DFT results

low-temperature Ge3Ru2(100), Ge termination above 2 Ru, from the bulk band edges; HSE06 hybrid DFT; valence band maximum below the vacuum level 4.6 eV
CaMg5Se6(11-1) (C2/m, No. 12), Se termination above 2 Mg, from the bulk band edges; HSE06 hybrid DFT; valence band maximum below the vacuum level 6.6 eV